When an O atom (bonded to 1 In, 1 Ga and 1 Zn; 3.26 Å from the defect) at an O vacancy (charge 0; the missing O was bonded to 4 In; nearest metals In at 1.7 Å, In at 2.1 Å, In at 2.2 Å, In at 2.4 Å and Ga at 3.4 Å) in amorphous InGaZnO_x (In/Ga/Zn molar ratio 3/1/2) is calculated with LAK on r2SCAN geometries (remark: such values missed their lab check; a learned potential made the glass; includes a lasting rearrangement of the glass; the sign means little, as η is near 1), the C_Q (e²qQ/h) of ¹⁷O is -2.43 MHz. When pyrrole adsorbed on W(110), with half a layer of O in threefold hollows (2×1) (undissociated, 0.88 molecules/nm²) is calculated with r2SCAN+rVV10 (remark: not checked against measurements), the Ead (negative values indicate attraction to the surface) is -0.96 eV. When Ge–Ge oxidation in GeF3–GeH3 (Ge cluster model) by CH3CO3H(aq) (microsolvated by 3 additional H2O, c(etchant) = 1 mol/L, oxidation in multiple steps) is calculated with ωB97M-V/SMD//B3LYP-D4 (remark: this method missed its lab check; no saddle was found, so a constrained structure stands in for it), the TS3 free energy referenced to the free reactants (Ge-O bond making, 25 °C) is 11.9 kJ mol⁻¹. When the loss of H⁺ from the neutral complex [WO2Cl2(H2O)2] to give [WO2Cl2(OH)(H2O)]⁻ in water is calculated with LC-ωPBE-D3(BJ)/SMD//B3LYP-D4 with no outer waters and a literature proton hydration energy (remark: the same calculation in ωB97M-V/SMD missed its lab check; the method's mean absolute error on like measurements is 4.1 log units), the −log Ka at 25 °C is -1.7. We ran rev-vdW-DF2//r2SCAN+rVV10 on (1,3-cyclohexadiene)(p-cymene)ruthenium adsorbed on OH/NH-covered β-Si3N4(0001), with 6.0 OH nm⁻² and 6.0 NH nm⁻² (1.50 nm² supercell) (remark: not checked against measurements; the slab has a lower form) and found that its molecular E_ads, negative for exothermic adsorption is -0.71 eV. When the aqueous conversion of [Ru(HO2)(OH)(H2O)4]²⁺ (octahedral, triplet, ligand bound by 1 O, protonated at O) to [Ru(HO2)(OH)(H2O)4]²⁺ (octahedral, singlet, ligand bound by 1 O, protonated at O) (ligand, in any protonation state: peroxide) is calculated with ωB97M-V/SMD//B3LYP-D4 with 12 explicit outer waters and a learned potential's vibrations (remark: not checked against measurements; unsure by about 10 kJ/mol), the standard-state Gibbs free energy change (25 °C) is 22.0 kJ mol⁻¹. When the gas-phase dissociative electron attachment e⁻ + Sn(O)Me2 → Sn(O)Me + CH3⁻ is calculated with r2SCAN-D4//ωB97X-D3(BJ) (remark: not checked against measurements), the thermodynamic threshold (T = 0 K) is 2.14 eV. We ran transition-state theory on r2SCAN+rVV10 on one H2O molecule in hydrogenated a-SiCN containing 21 atom % H (Si46N32C26H28 supercell) (remark: not checked against measurements; the glass is a bond-switching model; for the intact gas, which may also react with the glass; may be too low, as a cell with no path isn't counted; uncertain by an order of magnitude or more; a real film may be far more permeable; in some cells a lower path may be missing) and found that its base-10 logarithm of the dilute-gas permeability P in mol/(m s Pa) at 200 °C, median across 4 cells is -26.5 and its base-10 logarithm of the dilute-gas permeability P in mol/(m s Pa) at 400 °C, median across 4 cells is -23.2. When the reaction Si-N + HF → Si-F + H-N of one molecule with one Si-N bond in amorphous Si4O5N2 (at one 1.62 Å bond picked for a low transition state, with the attacked Si bonded to 3 N and 1 O, and the leaving N to 2 Si at an angle of 142° to the bond) is calculated with transition-state theory on r2SCAN+rVV10 (remark: not checked against measurements; a learned potential made the glass; may be several orders of magnitude too high; the highest of 3 saddles; rough, as the saddle's unstable mode wasn't resolved; the attacked bond doesn't fully break; a higher saddle may lie on the way; no tunnelling or back reaction), the log₁₀ k (k in s⁻¹, from the reactant complex, 25 °C) is 8.3 and the log₁₀ k_eff (effective rate per bond in s⁻¹, equilibrium with 1 bar gas, 25 °C) is 8.3. When an ordered monolayer of the alkyne C6H10 (R-C≡CH → RCC* + ½ H2, R = butyl) on clean Cu(111) single-crystal surface is calculated with rev-vdW-DF2 (remark: not checked against measurements; a small difference, which magnifies errors), the grafting energy per additional molecule between grafting densities of 3.64 and 4.55 nm⁻² (negative = favourable) is -0.7 eV and the grafting energy per additional molecule between grafting densities of 4.55 and 5.21 nm⁻² (negative = favourable) is -0.9 eV. We ran optB88-vdW//rev-vdW-DF2 on Si-terminated TiSi(210) (lattice constants b < c < a) with adsorbed CH3 (remark: the same calculation in rev-vdW-DF2 missed its lab check on binding energies) and found that its adsorption free energy in the harmonic approximation at 200 °C and 10 Pa is -0.70 eV, its adsorption free energy in the harmonic approximation at 300 °C and 10 Pa is -0.45 eV and its adsorption free energy in the harmonic approximation at 400 °C and 10 Pa is -0.20 eV. We ran ωB97M-V/SMD//B3LYP-D4 on cleavage of the Si–O bond in Si(OSiH3)2(CH3)-OSiH3, a molecular model of low-k organosilicate glass, by aqueous H3PO4 (3 added explicit waters, c(etchant) = 1 mol/L, along the associative path) (remark: this method missed its lab check; in ωB97M-V/SMD it lies below a neighboring minimum, so is no barrier from that side) and found that its ΔG of TS1 for Si-O bond formation at 25 °C with respect to the separate reactants is 79.5 kJ mol⁻¹.